DFT results

crystal, space group, method, density of states at the Fermi level [per eV per atom]
Ba-Pd-Pt-Sn compound Ba₂Pd₃PtSn₄, P4̄m2, r²SCAN, 0.52
Y6SnTe2Se3, C2/m, r²SCAN+rVV10, 0.39
Sc₂Zr₂CBi₂, I4/mmm, r²SCAN, 0.73
ScTa4B6, Cmmm, r²SCAN, 0.17
Zn4GaAl, F-43m, r²SCAN, 0.33
Sc-Cu-Ga compound ScCu₅Ga₇, Imm2, r²SCAN, 0.24
Ta-Fe compound Ta₃Fe, P4/mmm, r²SCAN, 0.58
Ba5InGa5, P-6m2, r²SCAN, 0.51
SrAg5Zn2, Immm, r²SCAN, 0.38
Mg₁₄ZnSb (magnesium zinc antimonide), P6̄m2, r²SCAN, 0.34
Dy-V-Sn compound DyV₆Sn₆, P6/mmm, r²SCAN, 0.31
Ba₂CaYSe₄ (barium calcium yttrium selenide), P2/m, r²SCAN+rVV10, 0.25
YMgGe (yttrium magnesium germanide), Pnma, r²SCAN, 0.45
Rh-Ir-Pt compound Rh₁₂IrPt₃, P4/mmm, r²SCAN, 1.35
Ni₉ZnSi₂ (nickel zinc silicide), P4/mmm, r²SCAN, 0.60
Ti-Pd-Pt compound TiPd₆Pt, P4/mmm, r²SCAN, 0.95
LuCoGe₂ (lutetium cobalt germanide), Cmcm, r²SCAN, 0.40
Sc-Cu-Au compound Sc₈Cu₂Au, C2/m, r²SCAN, 0.64
Ni-Pd-Zn-Ga compound NiPdZnGa, F4̄3m, r²SCAN, 0.44
Sc6SnAs2Se3, C2/m, r²SCAN, 0.37
LaIrGeP, P4/nmm, r²SCAN, 0.34
Sc-V-Fe compound ScVFe₄, F4̄3m, r²SCAN, 0.71
BaMgPdAg, R3m, r²SCAN, 0.34
La-Ni-Ga-Sn compound La₂Ni₃GaSn₄, P4̄m2, r²SCAN, 0.42
La3Rh9GeB2, P-3m1, r²SCAN, 0.73
Hf₆CoAs₂ (hafnium cobalt arsenide), P6̄2m, r²SCAN, 0.53
Pd-Cu-Au compound Pd₃Cu₂Au₄, C2/m, r²SCAN, 0.32
Y-Mg-Pd-Au compound Y₃Mg₃PdAu₂, P6̄2m, r²SCAN, 0.81
W-Mo compound WMo₃, Cmmm, r²SCAN, 0.51
Pd-Ga-Sn compound PdGaSn, Pnma, r²SCAN, 0.34
Ag3Au2Br8, P-1, r²SCAN+rVV10, 0.28
Zr2TiCu, P4/mmm, r²SCAN, 0.66